First-principles data

rev-vdW-DF2 gives beta-tin selenide (Cmcm) ((010) plane strained biaxially by -1%) a lattice parameter along the a axis of 4.219 Å, a lattice parameter b of 11.81 Å, a lattice constant c of 4.236 Å, a volumetric mass density of 6.222 g cm⁻³, a ⟨dNN⟩ of 2.751 Å and a shortest center-to-vertex distance in the Se coordination polyhedron of 2.751 Å. As measured, unstrained SnSe (orthorhombic distorted rock salt, Pnma) has a density of 6.18 g/cm³ (300 K).
PBE predicts that CuAu-ordered AsGa2Sb (P-4m2) ((001) plane strained biaxially by +0.5%) has a lattice parameter along the a axis of 4.256 Å, a lattice constant c of 5.958 Å, a volumetric mass density of 5.171 g cm⁻³, a ⟨dNN⟩ of 2.570 Å, a shortest center-to-vertex distance in the As coordination polyhedron of 2.541 Å and a maximum first-shell bond length around arsenic of 2.541 Å.